When Cd3SbBr2Cl [Pm, monoclinic] is calculated with HSE06, the assured HSE06 complexity factor for holes is 3.2, the assured HSE06 hole DOS effective mass is 0.78 m₀, the HSE06 Fermi surface complexity factor for electrons is 1, the minimum eigenvalue of the electron effective mass tensor at the HSE06 level is 0.21 m₀, the maximum eigenvalue of the electron effective mass tensor at the HSE06 level is 0.29 m₀ and the min[E_CB2(k) − E_CB1(k)] for k near the CBM (HSE06) is 0.77 eV.